formula; space group; system; theory; remark; result
tetragonal Ir3PtGa4; P4/mmm; (110) slab, film thickness 8.2 Å; r²SCAN; -; work function φ 5.04 eV
monoclinic Cu3Au5In; Cm; -; GGA-PBEsol; -; "mean bond length at the Au site for 12-fold coordination 2.825 angstrom; mean bond length at the Cu site for 12-fold coordination 2.800 angstrom"
tetragonal Sc2Pd2Ag; P4/mbm; (100) slab, film thickness 11.0 Å; HSE; -; calculated energy band gap 0.00 eV
monoclinic W4S6TeSe; Pm; -; rev-vdW-DF2; -; atomic volume 19.2 Å³/atom
hexagonal HfNiGa; P-62m; Zn incorporated on the Ga sublattice, 1 out of 9; r²SCAN; -; "cell length a 6.848 angstrom; unit-cell parameter c 3.355 angstrom; average distance from the dopant site to its 4 nearest neighbors 2.535 angstrom; change in average atomic volume -0.113 %"
orthorhombic AuAsTe; Pca21; neutral Au antisite on the As site, 24-site supercell; HSE06+D3(BJ); -; calculated electronic gap between occupied and empty levels 0.000 eV
tetragonal Fe3Pt2Ni; P4/mmm; (110) slab, film thickness 11.2 Å; HSE; -; "density of electronic states g(E) within roughly 0.2 eV on either side of the Fermi level 0.363 states/eV per atom; spin polarisation near the Fermi level -30.45 %; highest spin magnetic moment among all atomic sites 3.637 μB"
orthorhombic Mg2Ag2BiSb; Imma; -; HSE; doubtful: it includes the strain energy of another functional's geometry; enthalpy of mixing ΔH_mix from the P4/nmm end members MgAgBi and MgAgSb 5.930 meV per atom
SrPd4Si4; I4/m; -; mBEEF; doubtful: it includes the strain energy of another functional's geometry; ΔHf -0.70 eV per atom
LaCoPdP2; -; thin (110)-oriented layer, ~8 Å slab cut parallel to {100} of the tetragonal parent structure, with Ru occupying the outermost Co sites; r²SCAN; -; calculated energy band gap 0.00 eV
tetragonal NbWMo3; I4mm; -; vdW-DF2; -; calculated energy band gap 0.00 eV
CrGe; P6/mmm; (10-10) surface, 5.7 Å film; GGA-PBEsol; doubtful; surface energy 2.04 J m-2